First-principles data

MACE-MPA-0+D3(BJ) (machine-learned potential) run on Rb8SeSTe2 [P2/m] finished: transverse speed of sound in a polycrystal = 1.378 km/s, elastic Debye temperature = 128.9 K
SevenNet-0 (machine-learned potential) run on Au2 Co1 Cu2 N2 Ni3 [No. 69] finished: transverse speed of sound in a polycrystal = 1.825 km/s, elastic Debye temperature = 270.7 K
MACE-MPA-0 (machine-learned potential) run on Ba1 Ca4 O6 Sr1 [No. 12] finished: transverse speed of sound in a polycrystal = 3.686 km/s, elastic Debye temperature = 483.7 K
PBEsol run on O6 Ta2 Zn1 [No. 44] finished: transverse speed of sound in a polycrystal = 3.163 km/s, elastic Debye temperature = 459.8 K
PET-OMAD-S (machine-learned potential) run on Li2CdSiTe2Se2 [C2] finished: transverse speed of sound in a polycrystal = 1.484 km/s, elastic Debye temperature = 167.0 K
PET-OMat-S (machine-learned potential) run on Ag1 Al2 Cu9 Ni3 [No. 8] finished: transverse speed of sound in a polycrystal = 2.386 km/s, elastic Debye temperature = 345.5 K
PET-OMAD-S (machine-learned potential) run on Ge1 Se1 Sn2 Te3 [No. 8] finished: transverse speed of sound in a polycrystal = 1.676 km/s, elastic Debye temperature = 181.4 K
MACE-MPA-0 (machine-learned potential) run on Lu2 Nb1 O8 V1 [No. 119] finished: transverse speed of sound in a polycrystal = 2.522 km/s, elastic Debye temperature = 353.4 K
r2SCAN run on ordered BaSr0.25Ca0.75Bi [No. 121] finished: transverse speed of sound in a polycrystal = 1.520 km/s, elastic Debye temperature = 147.0 K
PBEsol run on Al3 As1 Sb2 [No. 119] finished: transverse speed of sound in a polycrystal = 2.775 km/s, elastic Debye temperature = 306.7 K
PBEsol run on In1 Na4 Rh3 Se8 [No. 166] finished: transverse speed of sound in a polycrystal = 2.195 km/s, elastic Debye temperature = 263.8 K
SevenNet-0 (machine-learned potential) run on B4 Cr3 W1 [No. 7] finished: transverse speed of sound in a polycrystal = 3.115 km/s, elastic Debye temperature = 502.5 K
PET-MAD-S 1.6 (machine-learned potential) run on Na4Cd4As3P [P-43m] finished: transverse speed of sound in a polycrystal = 2.378 km/s, elastic Debye temperature = 277.4 K
PET-OMat-S (machine-learned potential) run on ordered Ru2PdNiSi3.5Ge0.5 [No. 8] finished: transverse speed of sound in a polycrystal = 3.259 km/s, elastic Debye temperature = 451.5 K
r2SCAN run on ordered Cs0.5Rb0.5Ag3Te2 [No. 12] finished: transverse speed of sound in a polycrystal = 1.168 km/s, elastic Debye temperature = 115.0 K
PBEsol run on Al3 Fe2 Ru1 [No. 123] finished: transverse speed of sound in a polycrystal = 4.026 km/s, elastic Debye temperature = 579.9 K
PET-OMat-S (machine-learned potential) run on BaSr2Fe3O9 [P-3m1] finished: transverse speed of sound in a polycrystal = 3.812 km/s, elastic Debye temperature = 544.4 K
PBEsol run on IrCo8 [I4/mmm] finished: transverse speed of sound in a polycrystal = 3.285 km/s, elastic Debye temperature = 491.7 K
PET-MAD-S 1.6 (machine-learned potential) run on SiC3N4 [Pm] finished: transverse speed of sound in a polycrystal = 7.928 km/s, elastic Debye temperature = 1334 K
MACE-MPA-0 (machine-learned potential) run on ordered Mo1.5W1.5Ir2Ni [No. 44] finished: transverse speed of sound in a polycrystal = 2.358 km/s, elastic Debye temperature = 324.8 K
r2SCAN run on Ag2 Ge1 Hg1 O1 S1 Te2 [No. 1] (remark: doubtful: it relaxed to a cell whose proportions differ from the given one's by over 8%) finished: transverse speed of sound in a polycrystal = 1.321 km/s, elastic Debye temperature = 152.7 K
PET-OMat-S+D3(BJ) (machine-learned potential) run on ordered RbPt2Se0.5S2.5 [No. 8] finished: transverse speed of sound in a polycrystal = 1.559 km/s, elastic Debye temperature = 179.3 K
r2SCAN run on MnIr3Al2 [P-3m1] finished: transverse speed of sound in a polycrystal = 3.002 km/s, elastic Debye temperature = 416.9 K
PET-OMat-S (machine-learned potential) run on Ag7 In2 Sn1 [No. 8] finished: transverse speed of sound in a polycrystal = 1.189 km/s, elastic Debye temperature = 148.8 K
r2SCAN run on TiCu2Ni3 [Imm2] finished: transverse speed of sound in a polycrystal = 3.216 km/s, elastic Debye temperature = 470.1 K
PET-MAD-S 1.6 (machine-learned potential) run on Mg1 Ru2 Sc1 Zr2 [No. 107] finished: transverse speed of sound in a polycrystal = 2.738 km/s, elastic Debye temperature = 340.3 K
r2SCAN run on Hf1 Sb4 Ta3 [No. 146] finished: transverse speed of sound in a polycrystal = 2.312 km/s, elastic Debye temperature = 281.8 K
MACE-MPA-0 (machine-learned potential) run on Ba2 Hf2 O8 Zr1 [No. 12] finished: transverse speed of sound in a polycrystal = 2.432 km/s, elastic Debye temperature = 316.2 K
PET-OMat-S (machine-learned potential) run on Co2 Cr2 Ta1 V3 [No. 107] finished: transverse speed of sound in a polycrystal = 2.697 km/s, elastic Debye temperature = 385.9 K
PET-OMat-S (machine-learned potential) run on Ag1 Cu2 Ir8 Pt1 [No. 44] finished: transverse speed of sound in a polycrystal = 2.239 km/s, elastic Debye temperature = 306.8 K
PET-MAD-S 1.6 (machine-learned potential) run on MgCdSn8Te10 [P4/m] finished: transverse speed of sound in a polycrystal = 1.823 km/s, elastic Debye temperature = 191.4 K
Stillinger-Weber (force field) run on Cd4 Hg1 S4 Se2 Zn1 [No. 8] finished: transverse speed of sound in a polycrystal = 2.501 km/s, elastic Debye temperature = 283.4 K